Computed values

| Crystal | System | Theory | Remark | Stretching force constant between Si and B (the 4 nearest B) [eV/Å²] | Stretching force constant between Si and P (the 6 nearest P) [eV/Å²] |
|---|---|---|---|---|---|
| cubic boron phosphide | Si at an interstitial site (Si_i), in the q = +2 charge state | HSE06 | from a small supercell, whose images affect the defect strongly; the force constants are rough | 7.9 | 6.5 |